[DFT-PBE] Ag3NbS4 (P-43m, no. 215): bulk modulus B0 = 24 GPa